[PBE0-D3(BJ)/SMD//B3LYP-D4] Ga-O bond breaking by H2O in the water-solvated GaCl₂(H₂O)-OGa(OH)₂(H₂O) cluster model of Ga₂O₃, hydrolysis in pure H₂O, 3 explicit waters in addition to the reactants (remark: this method missed its lab check; the metal has fewer neighbors than in many solids, so may react far more easily than its film; the metal may hold too few waters; ωB97M-V's barriers on metals are below measured ones; forms with a further bridge, which can be much lower, were left out): effective activation Gibbs energy at 25 °C (maximum rise above the lowest preceding minimum, reactants included) = 34.8 kJ mol⁻¹, log₁₀(k_TST/s⁻¹) per bond (pure H₂O, 25 °C) = 6.7